DFT results

Q: What does r2SCAN+rVV10 give for the reaction Ru(tmm)(CO)3 → Ru(tmm)(CO)3* (between the inhibitors; Ru(tmm)(CO)3 = tricarbonyl(trimethylenemethane)ruthenium) at a full inhibitor layer of (dimethylamino)trimethylsilane (bound by SiMe3(NMe2) → SiC5H14N* + ½ H2; 2.0 per nm²) on bare W(110) (1.48 nm² cell) (remark: not checked against measurements)?
A: The adsorbed-product state energy with respect to the isolated reactants is -2.49 eV.

Q: What does r2SCAN+rVV10//rev-vdW-DF2 give for the reaction NCH2CHN* → CH2CHN* + N* on Al/Ni-terminated NiAl(110) (remark: not checked against measurements)?
A: The surface reaction energy ΔE, each adsorbate in its own cell is 0.11 eV.

Task: estimate the RPBE//rev-vdW-DF2 result for the reaction (CH3)3CNH2* → (CH3)3CNH* + H* on Si-terminated Mo3Si(110) (remark: not checked against measurements).
Answer: surface reaction energy ΔE, each adsorbate in its own cell 0.28 eV

Task: estimate the optB88-vdW//rev-vdW-DF2 result for the reaction Si(CH3)3(N(C(CH3)(NCH(CH3)2))(CH(CH3)2))* → Si(CH3)2(N(C(CH3)(NCH(CH3)2))(CH(CH3)2))* + CH3* on Cu(111) (remark: not checked against measurements).
Answer: surface reaction energy ΔE, each adsorbate in its own cell 0.41 eV